| Compound | Symmetry | Case | Functional | Remark | ²⁹Si isotropic hyperfine coupling constant [MHz] | Silicon-29 dipolar hyperfine coupling constant (A∥ − A_iso)/2 [MHz] |
|---|---|---|---|---|---|---|
| quartz (SiO₂) | P3₂21 | complex of a tin-for-silicon substitution and a native oxygen interstitial, charge +1, spin 1/2, about C1 symmetry, nucleus: Si with 4 O at 1.58 to 1.74 Å, 2.32 Å from the atom with the most spin | HSE | the isotropic part lacks core polarization | 11.5 | -0.74 |
| β-SiC | - | carbon–silicon divacancy, 3C polytype, charge -1, spin 1/2, about Cs symmetry, nucleus: Si with 4 C at 1.88 to 1.89 Å, 4.63 Å from the atom with the most spin, mean of 2 alike | HSE | the isotropic part lacks core polarization | -5.67 | -1.12 |
| Si | - | complex of germanium on a lattice site and interstitial hydrogen, charge 0, spin 1/2, about C3v symmetry, nucleus: Si with 4 Si at 2.35 to 2.36 Å, 5.75 Å from the atom with the most spin, mean of 3 alike | r2SCAN on HSE06 geometries | this charge is never the stable one; probably depends on the cell's size; the isotropic part lacks core polarization | -9.51 | -0.32 |
| beta-Si₃N₄ | - | interstitial titanium, charge +1, spin 3/2, about S6 symmetry, nucleus: Si with 4 N at 1.73 to 1.74 Å, 5.75 Å from the atom with the most spin, mean of 6 alike | DD-PBE0 on HSE06 geometries | the isotropic part lacks core polarization | -0.34 | -0.10 |
| sinoite (Si₂N₂O) | - | nitrogen vacancy, charge +2, spin 1/2, about C1 symmetry, nucleus: Si with 1 O at 1.62 Å and 3 N at 1.71 to 1.75 Å, 2.91 Å from the atom with the most spin | r2SCAN on HSE06 geometries | this charge is never the stable one; the isotropic part lacks core polarization | -14.0 | -1.34 |
| zinc blende Si₀.₅Ge₀.₅ | - | native silicon interstitial, an ordered alloy, charge -1, spin 1/2, about C1 symmetry, nucleus: Si with 1 Si at 2.37 Å and 3 Ge at 2.41 to 2.42 Å, 2.92 Å from the atom with the most spin | PBEsol on HSE06 geometries | the state is in doubt; probably depends on the cell's size; the isotropic part lacks core polarization | -107 | -2.02 |